- hexagonal close-packed metallic silver: EAM (force field) min. optical phonon freq. at Γ (imag. as negative) 78.33 1/cm
- SiGe5N8 [#6], ε_[001] = -0.75%, uniaxial: DFT (PBEsol) min. optical phonon freq. at Γ (imag. as negative) 106.4 1/cm
- PtCo4Fe5 [#123]: EAM (force field) (remark: doubtful: it relaxed to a cell whose proportions differ from the given one's by over 8%) min. optical phonon freq. at Γ (imag. as negative) 75.30 1/cm
- GeSi3C4 [#156], -0.75% (0001) biaxial strain: DFT (PBEsol) min. optical phonon freq. at Γ (imag. as negative) 148.3 1/cm, orientationally averaged electronic relative permittivity ε_r,∞ 7.358
- bismuth oxytelluride [#139]: DFT (PBE) min. optical phonon freq. at Γ (imag. as negative) 40.11 1/cm
- GaInAsSb [#160], 6 GPa: DFT (PBE) min. optical phonon freq. at Γ (imag. as negative) 33.82 1/cm
- MnCdSeTe [#156]: MACE-MPA-0 (machine-learned potential) min. optical phonon freq. at Γ (imag. as negative) 26.09 1/cm
- GeSi3 [#156], 0.5 GPa: Tersoff (force field) min. optical phonon freq. at Γ (imag. as negative) 144.2 1/cm